Simulation summary

When monoclinic CoNi$_3$Si$_8$ (No. 12) (uniaxially strained by +2% along [010]) is calculated with DFT (LDA), the longest distance from Si to its first shell of neighbours is 2.680 Å and the mean transverse strain is -0.560 %.
When monoclinic ordered Ge$_{1.5}$Si$_{1.5}$N$_4$ (No. 6) ((001) biaxial strain, ε = -0.75%) is calculated with DFT-r2SCAN, the longest distance from Si to its first shell of neighbours is 1.770 Å and the strain normal to the (001) plane is 0.567 %.
We ran DFT-PBE on orthorhombic TiSi (No. 65) (uniaxially strained by +2% along [010]) and found that its longest distance from Si to its first shell of neighbours is 2.866 Å and its mean transverse strain is -0.535 %.
We ran DFT-PBE on monoclinic GeSi$_2$ (No. 12) (uniaxially strained by +1.5% along [100]) and found that its longest distance from Si to its first shell of neighbours is 2.450 Å and its mean transverse strain is -0.313 %.
When orthorhombic PtNiSi$_2$ (No. 31) is calculated with DFT-PBEsol, the longest distance from Si to its first shell of neighbours is 2.734 Å.
We ran DFT (LDA) on CeYCo4Si4 (C2/m) (+2% biaxial strain in the (001) plane) and found that its longest distance from Si to its first shell of neighbours is 2.556 Å and its strain normal to the (001) plane is -1.473 %.
When monoclinic PtPdGeSi (No. 11) ((100) biaxial strain, ε = +1%) is calculated with DFT-r2SCAN, the longest distance from Si to its first shell of neighbours is 2.592 Å and the strain normal to the (100) plane is -0.891 %.
We ran DFT-PBEsol on monoclinic ordered Mg$_{0.5}$Zn$_{0.5}$SiO$_3$ (No. 8) (uniaxially strained by +1% along [010]) and found that its longest distance from Si to its first shell of neighbours is 1.708 Å and its mean transverse strain is -0.325 %.